{"compound": "rearranged form of bare monoclinic HfO2(001), then modified (added HCl: 0.9 per nm²)", "system": "recoil ejection of H from the surface, kick along the outward normal to the H atom, which has 1 H-O bond to the surface and is outermost, 1.06 nm² cell at 0 K", "method": "r²SCAN", "remark": "not checked against measurements", "energy required to fully detach neutral H without re-optimisation of any atomic positions [eV]": 5.31}